Within HSE06, an oxygen-on-chlorine substitution (OCl) in cubic K2SCl6 (space group Fm-3m) (substitution level 1/24) (remark: doubtful: it includes the strain energy of another functional's geometry) is found to have a ΔE_sub of -0.20 eV.
Within r²SCAN, a gallium-on-silicon substitution (GaSi) (site 2 of 5) in orthorhombic SnSi5 (space group Cmc2_1) (substitution level 1/30) is found to have a ΔE_sub of 0.08 eV.